Calculated properties

PBEsol + Boltzmann transport with a constant mean free path run on Ca5Au3 [No. 140], at the r2SCAN equilibrium geometry (remark: the same calculation in r2SCAN missed its lab check; a component's sign depends on the scattering that is assumed) finished: ordinary RH (B ∥ a, B → 0, 295 K) = -10.5 ×10⁻¹⁰ m³/C, ordinary Hall coefficient R0 in the low-field limit (T = 295 K, H ∥ c, negative for electrons) = 1.58 ×10⁻¹⁰ m³/C, ordinary Hall coefficient R0 in the weak-field limit at 295 K, averaged over directions (negative for electron-like carriers) = -6.49 ×10⁻¹⁰ m³/C
HSE06 + Boltzmann transport with a constant mean free path run on B2 MgAg [No. 221], at the r2SCAN equilibrium geometry (remark: the same calculation in r2SCAN missed its lab check) finished: ordinary RH (295 K, B → 0) = 0.550 ×10⁻¹⁰ m³/C
HSE06 + Boltzmann transport with a constant relaxation time run on Ni8Bi8SI [P4], r2SCAN structure (remark: the same calculation in r2SCAN missed its lab check on Hall coefficients for a constant mean free path; a component's sign depends on the scattering that is assumed; so anisotropic that a polycrystal's value can lie far from the mean) finished: ordinary RH (B ∥ a, B → 0, 295 K) = -1.47 ×10⁻¹⁰ m³/C, ordinary Hall coefficient R0 in the low-field limit (T = 295 K, H ∥ c, negative for electrons) = -21.3 ×10⁻¹⁰ m³/C, ordinary Hall coefficient R0 in the weak-field limit at 295 K, averaged over directions (negative for electron-like carriers) = -8.08 ×10⁻¹⁰ m³/C
HSE06 + Boltzmann transport with a constant relaxation time run on beta-LuAlB4, relaxed using the r2SCAN functional, c the shortest axis and b the longest (remark: the same calculation in r2SCAN missed its lab check on Hall coefficients for a constant mean free path; so anisotropic that a polycrystal's value can lie far from the mean) finished: ordinary RH (B ∥ a, B → 0, 295 K) = -1.29 ×10⁻¹⁰ m³/C, low-field Hall coefficient R0 for H ∥ b at T = 295 K = 2.75 ×10⁻¹⁰ m³/C, ordinary Hall coefficient R0 in the low-field limit (T = 295 K, H ∥ c, negative for electrons) = -6.27 ×10⁻¹⁰ m³/C, ordinary Hall coefficient R0 in the weak-field limit at 295 K, averaged over directions (negative for electron-like carriers) = -1.60 ×10⁻¹⁰ m³/C
r2SCAN + Boltzmann transport with a constant mean free path run on AuCu3-type YTl3 [Pm-3m], r2SCAN structure (remark: this method missed its lab check; the mean Hall coefficient's sign depends on the scattering that is assumed; the bands' parts of the mean Hall coefficient nearly cancel, so unequal scattering could change even its sign) finished: ordinary RH (295 K, B → 0) = 0.522 ×10⁻¹⁰ m³/C
LAK + Boltzmann transport with a constant mean free path run on V3Co [No. 223], at the r2SCAN equilibrium geometry (remark: the same calculation in r2SCAN missed its lab check) finished: ordinary RH (295 K, B → 0) = 1.69 ×10⁻¹⁰ m³/C
r2SCAN + spin-orbit coupling + Boltzmann transport with a constant relaxation time run on Rh2Al9 [P21/c], r2SCAN structure, axes a < b < c (remark: the same calculation in r2SCAN missed its lab check on Hall coefficients for a constant mean free path) finished: ordinary Hall coefficient R0 in the weak-field limit at 295 K, averaged over directions (negative for electron-like carriers) = 2.59 ×10⁻¹⁰ m³/C
r2SCAN + Boltzmann transport with a constant relaxation time run on Ca2Cu6P5 [No. 139], at the r2SCAN equilibrium geometry (remark: this method missed its lab check on Hall coefficients for a constant mean free path) finished: ordinary RH (B ∥ a, B → 0, 295 K) = 5.67 ×10⁻¹⁰ m³/C, ordinary Hall coefficient R0 in the low-field limit (T = 295 K, H ∥ c, negative for electrons) = 1.37 ×10⁻¹⁰ m³/C, ordinary Hall coefficient R0 in the weak-field limit at 295 K, averaged over directions (negative for electron-like carriers) = 4.23 ×10⁻¹⁰ m³/C
LAK + Boltzmann transport with a constant relaxation time run on HfRh [Pm-3m], r2SCAN structure (remark: the same calculation in r2SCAN missed its lab check on Hall coefficients for a constant mean free path; the lattice has imaginary phonons at 295 K in one or more functionals) finished: ordinary RH (295 K, B → 0) = -0.451 ×10⁻¹⁰ m³/C
LAK + Boltzmann transport with a constant mean free path run on ScCuSi [No. 62], relaxed using the r2SCAN functional, b the shortest axis and c the longest (remark: the same calculation in r2SCAN missed its lab check) finished: ordinary RH (B ∥ a, B → 0, 295 K) = 4.82 ×10⁻¹⁰ m³/C, low-field Hall coefficient R0 for H ∥ b at T = 295 K = -2.00 ×10⁻¹⁰ m³/C, ordinary Hall coefficient R0 in the low-field limit (T = 295 K, H ∥ c, negative for electrons) = 14.8 ×10⁻¹⁰ m³/C, ordinary Hall coefficient R0 in the weak-field limit at 295 K, averaged over directions (negative for electron-like carriers) = 5.89 ×10⁻¹⁰ m³/C
PBEsol + Boltzmann transport with a constant relaxation time run on La3Pt3Bi4 [No. 220], at the r2SCAN equilibrium geometry (remark: the same calculation in r2SCAN missed its lab check on Hall coefficients for a constant mean free path; without dispersion, so weakly bound layers or chains may lie too far apart) finished: ordinary RH (295 K, B → 0) = -18.4 ×10⁻¹⁰ m³/C
r2SCAN + Boltzmann transport with a constant mean free path run on L12 Pt3Ga, at the r2SCAN equilibrium geometry (remark: this method missed its lab check; the lattice has imaginary phonons at 295 K in one or more functionals) finished: ordinary RH (295 K, B → 0) = 2.24 ×10⁻¹⁰ m³/C
PBEsol + Boltzmann transport with a constant mean free path run on Ru2Si [Pnma], r2SCAN structure, axes b < a < c (remark: the same calculation in r2SCAN missed its lab check; a component's sign depends on the scattering that is assumed) finished: ordinary RH (B ∥ a, B → 0, 295 K) = 1.86 ×10⁻¹⁰ m³/C, low-field Hall coefficient R0 for H ∥ b at T = 295 K = 1.37 ×10⁻¹⁰ m³/C, ordinary Hall coefficient R0 in the low-field limit (T = 295 K, H ∥ c, negative for electrons) = -0.372 ×10⁻¹⁰ m³/C, ordinary Hall coefficient R0 in the weak-field limit at 295 K, averaged over directions (negative for electron-like carriers) = 0.952 ×10⁻¹⁰ m³/C
r2SCAN + Boltzmann transport with a constant relaxation time run on TiRuGe [No. 46], relaxed using the r2SCAN functional, c the shortest axis and b the longest (remark: this method missed its lab check on Hall coefficients for a constant mean free path; so anisotropic that a polycrystal's value can lie far from the mean) finished: ordinary RH (B ∥ a, B → 0, 295 K) = -6.52 ×10⁻¹⁰ m³/C, low-field Hall coefficient R0 for H ∥ b at T = 295 K = 9.42 ×10⁻¹⁰ m³/C, ordinary Hall coefficient R0 in the low-field limit (T = 295 K, H ∥ c, negative for electrons) = -6.31 ×10⁻¹⁰ m³/C, ordinary Hall coefficient R0 in the weak-field limit at 295 K, averaged over directions (negative for electron-like carriers) = -1.14 ×10⁻¹⁰ m³/C
r2SCAN + spin-orbit coupling + Boltzmann transport with a constant relaxation time run on Ca6Cu2Sn7 [C2/m], r2SCAN structure, axes b < c < a (remark: the same calculation in r2SCAN missed its lab check on Hall coefficients for a constant mean free path; so anisotropic that a polycrystal's value can lie far from the mean) finished: ordinary Hall coefficient R0 in the weak-field limit at 295 K, averaged over directions (negative for electron-like carriers) = 5.66 ×10⁻¹⁰ m³/C
LAK + Boltzmann transport with a constant mean free path run on Ca3Au [Pnma], r2SCAN structure, axes c < a < b (remark: the same calculation in r2SCAN missed its lab check; a component's sign depends on the scattering that is assumed) finished: ordinary RH (B ∥ a, B → 0, 295 K) = 1.67 ×10⁻¹⁰ m³/C, low-field Hall coefficient R0 for H ∥ b at T = 295 K = 3.61 ×10⁻¹⁰ m³/C, ordinary Hall coefficient R0 in the low-field limit (T = 295 K, H ∥ c, negative for electrons) = -0.962 ×10⁻¹⁰ m³/C, ordinary Hall coefficient R0 in the weak-field limit at 295 K, averaged over directions (negative for electron-like carriers) = 1.44 ×10⁻¹⁰ m³/C
HSE06 + Boltzmann transport with a constant relaxation time run on Pd5HgAs [No. 123], at the r2SCAN equilibrium geometry (remark: the same calculation in r2SCAN missed its lab check on Hall coefficients for a constant mean free path; a component's sign depends on the scattering that is assumed) finished: ordinary RH (B ∥ a, B → 0, 295 K) = 1.02 ×10⁻¹⁰ m³/C, ordinary Hall coefficient R0 in the low-field limit (T = 295 K, H ∥ c, negative for electrons) = -1.01 ×10⁻¹⁰ m³/C, ordinary Hall coefficient R0 in the weak-field limit at 295 K, averaged over directions (negative for electron-like carriers) = 0.345 ×10⁻¹⁰ m³/C
r2SCAN + Boltzmann transport with a constant relaxation time run on LaRuSi2 [No. 11], relaxed using the r2SCAN functional, b the shortest axis and c the longest (remark: this method missed its lab check on Hall coefficients for a constant mean free path; a component's sign depends on the scattering that is assumed) finished: ordinary Hall coefficient R0 in the weak-field limit at 295 K, averaged over directions (negative for electron-like carriers) = 1.59 ×10⁻¹⁰ m³/C
r2SCAN + Boltzmann transport with a constant relaxation time run on B82-Zr2Al [No. 194], at the r2SCAN equilibrium geometry (remark: this method missed its lab check on Hall coefficients for a constant mean free path; a component's sign depends on the scattering that is assumed) finished: ordinary RH (B ∥ a, B → 0, 295 K) = 0.087 ×10⁻¹⁰ m³/C, ordinary Hall coefficient R0 in the low-field limit (T = 295 K, H ∥ c, negative for electrons) = 4.16 ×10⁻¹⁰ m³/C, ordinary Hall coefficient R0 in the weak-field limit at 295 K, averaged over directions (negative for electron-like carriers) = 1.45 ×10⁻¹⁰ m³/C
LAK + Boltzmann transport with a constant relaxation time run on YRh3Si2 [No. 191], at the r2SCAN equilibrium geometry (remark: the same calculation in r2SCAN missed its lab check on Hall coefficients for a constant mean free path; so anisotropic that a polycrystal's value can lie far from the mean) finished: ordinary RH (B ∥ a, B → 0, 295 K) = 1.29 ×10⁻¹⁰ m³/C, ordinary Hall coefficient R0 in the low-field limit (T = 295 K, H ∥ c, negative for electrons) = -7.59 ×10⁻¹⁰ m³/C, ordinary Hall coefficient R0 in the weak-field limit at 295 K, averaged over directions (negative for electron-like carriers) = -1.67 ×10⁻¹⁰ m³/C
PBEsol + Boltzmann transport with a constant mean free path run on Li2AuSn2 [No. 141], at the r2SCAN equilibrium geometry (remark: the same calculation in r2SCAN missed its lab check) finished: ordinary RH (B ∥ a, B → 0, 295 K) = 7.82 ×10⁻¹⁰ m³/C, ordinary Hall coefficient R0 in the low-field limit (T = 295 K, H ∥ c, negative for electrons) = 2.21 ×10⁻¹⁰ m³/C, ordinary Hall coefficient R0 in the weak-field limit at 295 K, averaged over directions (negative for electron-like carriers) = 5.95 ×10⁻¹⁰ m³/C
r2SCAN + Boltzmann transport with a constant mean free path run on BaPtIn2 [Cmcm], r2SCAN structure, axes a < c < b (remark: this method missed its lab check; the mean Hall coefficient's sign depends on the scattering that is assumed; the bands' parts of the mean Hall coefficient nearly cancel, so unequal scattering could change even its sign) finished: ordinary RH (B ∥ a, B → 0, 295 K) = -4.89 ×10⁻¹⁰ m³/C, low-field Hall coefficient R0 for H ∥ b at T = 295 K = 2.45 ×10⁻¹⁰ m³/C, ordinary Hall coefficient R0 in the low-field limit (T = 295 K, H ∥ c, negative for electrons) = 0.392 ×10⁻¹⁰ m³/C, ordinary Hall coefficient R0 in the weak-field limit at 295 K, averaged over directions (negative for electron-like carriers) = -0.683 ×10⁻¹⁰ m³/C
PBEsol + Boltzmann transport with a constant relaxation time run on Bi3Se4 [No. 166], at the r2SCAN equilibrium geometry (remark: the same calculation in r2SCAN missed its lab check on Hall coefficients for a constant mean free path; without dispersion, so weakly bound layers or chains may lie too far apart; so anisotropic that a polycrystal's value can lie far from the mean) finished: ordinary RH (B ∥ a, B → 0, 295 K) = -16.3 ×10⁻¹⁰ m³/C, ordinary Hall coefficient R0 in the low-field limit (T = 295 K, H ∥ c, negative for electrons) = 10.3 ×10⁻¹⁰ m³/C, ordinary Hall coefficient R0 in the weak-field limit at 295 K, averaged over directions (negative for electron-like carriers) = -7.39 ×10⁻¹⁰ m³/C
r2SCAN + spin-orbit coupling + Boltzmann transport with a constant mean free path run on YPd3S4 [No. 223], at the r2SCAN equilibrium geometry (remark: the same calculation in r2SCAN missed its lab check; the mean Hall coefficient's sign depends on the scattering that is assumed) finished: ordinary RH (295 K, B → 0) = 2.48 ×10⁻¹⁰ m³/C
HSE06 + Boltzmann transport with a constant relaxation time run on B2 AgZn, at the r2SCAN equilibrium geometry (remark: the same calculation in r2SCAN missed its lab check on Hall coefficients for a constant mean free path; the mean Hall coefficient's sign depends on the scattering that is assumed) finished: ordinary RH (295 K, B → 0) = 0.050 ×10⁻¹⁰ m³/C
r2SCAN + Boltzmann transport with a constant relaxation time run on BaAu5 [P6/mmm], r2SCAN structure (remark: this method missed its lab check on Hall coefficients for a constant mean free path; a component's sign depends on the scattering that is assumed; so anisotropic that a polycrystal's value can lie far from the mean) finished: ordinary RH (B ∥ a, B → 0, 295 K) = 0.382 ×10⁻¹⁰ m³/C, ordinary Hall coefficient R0 in the low-field limit (T = 295 K, H ∥ c, negative for electrons) = -3.17 ×10⁻¹⁰ m³/C, ordinary Hall coefficient R0 in the weak-field limit at 295 K, averaged over directions (negative for electron-like carriers) = -0.803 ×10⁻¹⁰ m³/C
LAK + Boltzmann transport with a constant mean free path run on Zr5Sn3Se [No. 193], at the r2SCAN equilibrium geometry (remark: the same calculation in r2SCAN missed its lab check; the mean Hall coefficient's sign depends on the scattering that is assumed; so anisotropic that a polycrystal's value can lie far from the mean) finished: ordinary RH (B ∥ a, B → 0, 295 K) = 2.54 ×10⁻¹⁰ m³/C, ordinary Hall coefficient R0 in the low-field limit (T = 295 K, H ∥ c, negative for electrons) = -9.28 ×10⁻¹⁰ m³/C, ordinary Hall coefficient R0 in the weak-field limit at 295 K, averaged over directions (negative for electron-like carriers) = -1.40 ×10⁻¹⁰ m³/C
PBEsol + Boltzmann transport with a constant relaxation time run on LiYGa4 [No. 187], at the r2SCAN equilibrium geometry (remark: the same calculation in r2SCAN missed its lab check on Hall coefficients for a constant mean free path; the mean Hall coefficient's sign depends on the scattering that is assumed) finished: ordinary RH (B ∥ a, B → 0, 295 K) = -8.80 ×10⁻¹⁰ m³/C, ordinary Hall coefficient R0 in the low-field limit (T = 295 K, H ∥ c, negative for electrons) = 45.9 ×10⁻¹⁰ m³/C, ordinary Hall coefficient R0 in the weak-field limit at 295 K, averaged over directions (negative for electron-like carriers) = 9.43 ×10⁻¹⁰ m³/C
r2SCAN + Boltzmann transport with a constant relaxation time run on CsTe2O6 [No. 227], at the r2SCAN equilibrium geometry (remark: this method missed its lab check on Hall coefficients for a constant mean free path; its Fermi surface is small, so slight doping could change this greatly; the mean Hall coefficient's sign depends on the scattering that is assumed) finished: ordinary RH (295 K, B → 0) = -16.4 ×10⁻¹⁰ m³/C
LAK + Boltzmann transport with a constant relaxation time run on Pt5Ga3 [No. 65], relaxed using the r2SCAN functional, c the shortest axis and b the longest (remark: the same calculation in r2SCAN missed its lab check on Hall coefficients for a constant mean free path; the lattice has imaginary phonons at 295 K in one or more functionals; so anisotropic that a polycrystal's value can lie far from the mean) finished: ordinary RH (B ∥ a, B → 0, 295 K) = -1.39 ×10⁻¹⁰ m³/C, low-field Hall coefficient R0 for H ∥ b at T = 295 K = -1.86 ×10⁻¹⁰ m³/C, ordinary Hall coefficient R0 in the low-field limit (T = 295 K, H ∥ c, negative for electrons) = -0.301 ×10⁻¹⁰ m³/C, ordinary Hall coefficient R0 in the weak-field limit at 295 K, averaged over directions (negative for electron-like carriers) = -1.18 ×10⁻¹⁰ m³/C
r2SCAN + Boltzmann transport with a constant mean free path run on CaPtCd [No. 62], relaxed using the r2SCAN functional, b the shortest axis and c the longest (remark: this method missed its lab check; the bands' parts of the mean Hall coefficient nearly cancel, so unequal scattering could change even its sign) finished: ordinary RH (B ∥ a, B → 0, 295 K) = 0.401 ×10⁻¹⁰ m³/C, low-field Hall coefficient R0 for H ∥ b at T = 295 K = -3.53 ×10⁻¹⁰ m³/C, ordinary Hall coefficient R0 in the low-field limit (T = 295 K, H ∥ c, negative for electrons) = -1.52 ×10⁻¹⁰ m³/C, ordinary Hall coefficient R0 in the weak-field limit at 295 K, averaged over directions (negative for electron-like carriers) = -1.55 ×10⁻¹⁰ m³/C
LAK + Boltzmann transport with a constant mean free path run on Pt2Al [No. 62], relaxed using the r2SCAN functional, b the shortest axis and c the longest (remark: the same calculation in r2SCAN missed its lab check; a component's sign depends on the scattering that is assumed) finished: ordinary RH (B ∥ a, B → 0, 295 K) = 1.38 ×10⁻¹⁰ m³/C, low-field Hall coefficient R0 for H ∥ b at T = 295 K = 2.70 ×10⁻¹⁰ m³/C, ordinary Hall coefficient R0 in the low-field limit (T = 295 K, H ∥ c, negative for electrons) = -0.460 ×10⁻¹⁰ m³/C, ordinary Hall coefficient R0 in the weak-field limit at 295 K, averaged over directions (negative for electron-like carriers) = 1.21 ×10⁻¹⁰ m³/C